cubic AlSb, hydrogen interstitial, in the q = -1 charge state | r2SCAN | d(H–Al) for the 2 closest Al atoms 1.84 angstrom | H–Al bond-stretching force constant (2 nearest Al neighbours) 1.6 eV/Å² | nearest-neighbor H–Sb distance 2.95 angstrom | bond-stretching force constant k between H and its nearest Sb neighbor 1.3 eV/Å² | interatomic distance r(H–Al) to the 3rd through 4th closest Al atoms 3.02 angstrom | H–Al bond-stretching force constant k (3rd–4th closest Al atoms) -0.2 eV/Å²
α-Al2O3 (R-3c), H on O's site, charge -1, H relaxed off the site, like an interstitial beside a vacancy | HSE06 | closest H···Al contact distance among Al atoms adjacent to H or to its site before relaxation 1.61 angstrom | longitudinal spring constant between hydrogen and its nearest aluminum atom among the neighbors of its relaxed and initial positions 7.8 eV/Å² | d(H–Al) for the 2nd closest Al neighboring H or its starting site 1.73 angstrom | spring constant for stretching between hydrogen and the 2nd closest aluminum atom adjacent to it or to its initial position 1.6 eV/Å² | hydrogen–oxygen separation (2 closest O atoms neighbouring H or its initial position) 2.07 angstrom | H–O stretching force constant for the 2 nearest O atoms among the neighbors of H and of its initial site 5.0 eV/Å²